DFT results

Task: estimate the r2SCAN+rVV10 with HSE06 band edges result for the ZrAl3(001) [I4/mmm]/Na3AgO2(001) [Ibam] interface (remark: this method failed a lab check: a barrier's change between two metals on one substrate).
Answer: Schottky barrier Φ_n 0.19 eV and Schottky barrier Φ_p 2.10 eV

Task: estimate the r2SCAN+rVV10 result for Ir(111) on Mo2N(001) (anti-anatase structure) (remark: this method failed its lab check).
Answer: separation work 4.26 J m⁻², work of adhesion (capped at twice the metal surface energy) 4.26 J m⁻² and Young contact angle θ_Y 62 °

Task: estimate the r2SCAN+rVV10 with HSE06 band edges result for the CuBr(110) [F-43m]/Si3Ge(112) [P-4m2] [diamond structure (110)] heterojunction (remark: not checked against measurements).
Answer: valence-band edge of CuBr above that of Si3Ge -0.83 eV and conduction-band edge of CuBr above that of Si3Ge 0.54 eV

Task: estimate the DFT-HSE06 result for I-42d ZnSnAs2(110) on P-4m2 AlInAs2(100) [zincblende (110)] (remark: not checked against measurements).
Answer: valence-band edge of ZnSnAs2 above that of AlInAs2 0.28 eV and conduction-band edge of ZnSnAs2 above that of AlInAs2 -0.47 eV

Task: estimate the DFT-HSE06 result for NiGe(212)/Ge(001) interface with B substituted for Ge (at a coverage of 1.55 × 10¹⁴ atoms cm⁻²) (remark: the contact is strongly strained; this method puts another site lower; an idealized interface; the same calculation in r2SCAN failed its lab check).
Answer: energy of segregation from the germanium interior to the interface -0.22 eV, interfacial segregation energy relative to bulk NiGe -0.62 eV and site energy inside NiGe with respect to that inside Ge 0.40 eV

Task: estimate the r2SCAN with HSE06 band edges result for Lu5Si3 on Si(001), with segregated Al (remark: this method failed its lab check).
Answer: Schottky barrier Φ_n 0.19 eV and Schottky barrier Φ_p 0.92 eV

Task: estimate the r2SCAN with HSE06 band edges result for β-Ga2O3(100) covered by Ir2P (remark: this method failed its lab check).
Answer: Schottky barrier Φ_n 1.10 eV and Schottky barrier Φ_p 3.09 eV

Task: estimate the r2SCAN with HSE06 band edges result for NiW/ZrO2 (remark: a learned potential made the glass; doubtful).
Answer: Schottky barrier Φ_p 3.686 eV